formula & symmetry & system & method & result \\
\hline
MgCd$_{3}$Ga$_{5}$ & No. 42 & +3.6% [100]/[001] shear strain & PET-OMat-S (machine-learned potential) & total energy per atom referenced to zero strain 0.564 meV/atom; shear stress σ$_{s}$ 0.225 GPa \\
LaY2O4 & Cmcm & -1.5% biaxial strain in the (001) plane & GGA-PBEsol & total energy per atom referenced to zero strain 5.781 meV/atom; ⟨σ$_{∥}$⟩ (tension positive) -4.252 GPa \\
orthorhombic FeSi$_{2}$ & - & (100) in-plane biaxial strain of -3% & PET-MAD-S 1.6 (machine-learned potential) & total energy per atom referenced to zero strain 32.36 meV/atom; ⟨σ$_{∥}$⟩ (tension positive) -15.95 GPa \\
Ni5Cu & P-6m2 & +1.5% biaxial strain in the (0001) plane & LDA & total energy per atom referenced to zero strain 6.540 meV/atom; ⟨σ$_{∥}$⟩ (tension positive) 6.165 GPa \\
NiTi & No. 147 & ε_[0001] = -1%, uniaxial & MACE-MPA-0 (machine-learned potential) & total energy per atom referenced to zero strain 0.412 meV/atom; uniaxial stress σ (positive in tension) -0.980 GPa \\
chalcopyrite CdSnAs2 & I-42d & +1.5% biaxial strain in the (110) plane & GGA-PBEsol & total energy per atom referenced to zero strain 3.659 meV/atom; ⟨σ$_{∥}$⟩ (tension positive) 1.450 GPa \\
C$_{12}$H$_{4}$I$_{4}$O$_{2}$S$_{4}$ & No. 2 & (100) in-plane biaxial strain of +1% & optPBE-vdW & total energy per atom referenced to zero strain 0.094 meV/atom; ⟨σ$_{∥}$⟩ (tension positive) 0.167 GPa \\
Pb$_{3}$MgSe$_{4}$ & No. 166 & ε_[1$\bar{1}$00] = -0.75%, uniaxial & GFN1-xTB (tight binding) & total energy per atom referenced to zero strain 0.257 meV/atom; uniaxial stress σ (positive in tension) -0.460 GPa \\
beta-Li3TaO4 & C2/c & -1% uniaxial strain along [100] & MACE-MPA-0 (machine-learned potential) & total energy per atom referenced to zero strain 0.290 meV/atom; uniaxial stress σ (positive in tension) -0.969 GPa \\
C4Cl4S3 & P-1 & -1.5% biaxial strain in the (001) plane & r2SCAN+rVV10 & total energy per atom referenced to zero strain 0.831 meV/atom; ⟨σ$_{∥}$⟩ (tension positive) -0.452 GPa \\
AgBC$_{4}$N$_{4}$ & No. 215 & (001) in-plane biaxial strain of -1.6% & LDA & total energy per atom referenced to zero strain 0.194 meV/atom; ⟨σ$_{∥}$⟩ (tension positive) -0.111 GPa \\
Bi2WO6 & Aea2 & -4.5% biaxial strain in the (001) plane, other dimensions held & GGA-PBEsol & total energy per atom referenced to zero strain 40.27 meV/atom; ⟨σ$_{∥}$⟩ (tension positive) -11.63 GPa \\